Calculated properties

## BeCd2S2Se (space group P3m1)
PBE results
elastic Debye temperature: 252.9 K

## C7Si (space group P3m1, trigonal)
PBE results
elastic Debye temperature: 1704 K

## orthorhombic platinum silicide (space group Pnma, orthorhombic)
r2SCAN results
elastic Debye temperature: 335.8 K

## AlInN2 (space group P3m1, trigonal)
PBEsol results
elastic Debye temperature: 528.8 K

## FeMo (space group Pm-3m)
r2SCAN results
elastic Debye temperature: 393.8 K

## Ge7C (space group Pmn2_1, orthorhombic)
PET-OMAD-S (machine-learned potential) results
elastic Debye temperature: 343.4 K

## GeSi7 (space group P-4m2, tetragonal)
r2SCAN results
elastic Debye temperature: 599.1 K

## Ge3C (space group P-4m2)
revPBE results
elastic Debye temperature: 413.9 K

## LuIn2Ge (space group P4/mmm, tetragonal)
PW91 results
elastic Debye temperature: 190.9 K

## In3P2As (space group C222, orthorhombic)
PET-MAD-S 1.6 (machine-learned potential) results
elastic Debye temperature: 262.0 K

## GeSi5 (space group P3m1)
PBE results
elastic Debye temperature: 556.6 K

## GeSn2N4 (space group P2_1/m, monoclinic)
SevenNet-l3i5 (machine-learned potential) results
elastic Debye temperature: 361.4 K

## InGa5As3Sb3 (space group Cm, monoclinic)
PBEsol results
elastic Debye temperature: 267.7 K

## Zn4S2SeTe (space group P3m1, trigonal)
PBE results
elastic Debye temperature: 278.3 K

## CoRuAl2 (space group P4/mmm, tetragonal)
PBEsol results
elastic Debye temperature: 578.8 K

## HfNbCN (space group P4/mmm)
PBEsol results
elastic Debye temperature: 617.0 K